Simulation summary

compound, space group, system, method, formation energy with Fermi level at valence band top (charge 0) [eV], formation energy with Fermi level at valence band top (charge -1) [eV]
Al2Cu2SeS3, No. 5, "Cu vacancy, Δμ at the growth limit of lowest defect ΔHf", r²SCAN with HSE06 band edges, 0.87, 1.03